DFT results

HSE06 hybrid DFT predicts that WCu3 (P63/mmc) has a calculated bandgap energy of 0.00 eV.
DFT-LDA gives TaNbMo2P4 (Pmm2) a cell volume per atom of 14.6 Å³/atom.
PET-MAD-S 1.6 (machine-learned potential) predicts that orthorhombic Zr$_{2}$TiNb$_{6}$ (Fmmm) (at 6 GPa) (remark: without LO-TO splitting) has a top zone-centre optical mode of 190 1/cm.
HSE06 hybrid DFT predicts that tetragonal InSn (I4$_{1}$/amd) has a cell volume per atom of 27.0 Å³/atom.
DFT (PBEsol) gives MgSe2 (R-3m) (+3.6% biaxial strain in the (0001) plane) a min. optical phonon freq. at Γ (imag. as negative) of 74.78 1/cm.
r2SCAN+rVV10 gives orthorhombic TaMoRhPt (Pmmm) a density of states N(E) averaged over approximately E$_{F}$ ± 0.2 eV of 0.463 states/eV per atom and a mean carrier speed at the Fermi energy of 6.439 10⁵ m/s.
optB88-vdW gives monoclinic HfPtSSe$_{3}$ (Pm) a calculated bandgap energy of 0.29 eV.
vdW-DF3-opt1 gives hexagonal Ba$_{2}$CuAu (P6$_{3}$/mmc) a cell volume per atom of 35.9 Å³/atom.
DFT (PBEsol) predicts that AlGa4As5 (R3m) (remark: without LO-TO splitting) has a top zone-centre optical mode of 368 1/cm.
HSE06 hybrid DFT gives cubic ScAgPtZn (F$\bar{4}$3m) a min. optical phonon freq. at Γ (imag. as negative) of 81.61 1/cm.
PET-OMAD-S (machine-learned potential) predicts that orthorhombic SnPbGe$_{4}$ (Imm2) has a bulk modulus B$_{0}$ of 49 GPa.
HISS+SOC gives cubic V$_{3}$TaN (Pm$\bar{3}$m) a density of states N(E) averaged over approximately E$_{F}$ ± 0.2 eV of 0.561 states/eV per atom.
DD-r2SCANH gives trigonal Ac$_{2}$O$_{3}$ (P$\bar{3}$m1) (at 8 GPa) a calculated direct gap E$_{g}$,dir of 6.112 eV.
HSE06 hybrid DFT predicts that rhombohedral TlGaPAs (R3m) has a density of states N(E) averaged over approximately E$_{F}$ ± 0.2 eV of 0.016 states/eV per atom.
r2SCAN meta-GGA gives tetragonal ordered KLiSe$_{0.5}$Te$_{0.5}$ (P4mm) (-1.2% uniaxial strain along [110]) a calculated bandgap energy of 2.98 eV.
PET-OMAD-S (machine-learned potential) predicts that monoclinic GeSiN$_{2}$O (Cc) (remark: without LO-TO splitting) has a top zone-centre optical mode of 980 1/cm.
r2SCAN meta-GGA predicts that K3RbLi2Bi2 (Pm) has a CBM effective mass of 0.14 mₑ.
rSCAN predicts that tetragonal LaMnSi (P4/nmm) (remark: doubtful: it includes the strain energy of another functional's geometry) has a formation energy from the elements of -0.51 eV/atom.
DFT (PBEsol) gives chalcopyrite CdSiAs$_{2}$ (I$\bar{4}$2d) (+1% biaxial strain in the (100) plane) an energy relative to the unstrained structure of 1.353 meV/atom and an average in-plane stress (tensile positive) of 0.908 GPa.
TASK predicts that orthorhombic In$_{3}$AlSbN$_{3}$ (Pmm2) has a calculated bandgap energy of 0.00 eV.
DFT (PBEsol) gives monoclinic Al$_{4}$N$_{3}$P (Pm) (+1.5% biaxial strain in the (001) plane) (remark: without LO-TO splitting) a top zone-centre optical mode of 695 1/cm.
M06 predicts that hexagonal LaInO$_{3}$ (P6$_{3}$/mmc) (+2.4% biaxial strain in the (0001) plane, other dimensions held) has a calculated direct gap E$_{g}$,dir of 4.017 eV.
mBEEF predicts that monoclinic K$_{2}$InCl$_{5}$ (C2) has a CBM effective mass of 0.75 mₑ.
r2SCAN+SOC gives trigonal In$_{3}$Al$_{3}$P$_{2}$Sb$_{4}$ (P3m1) a cell volume per atom of 29.0 Å³/atom.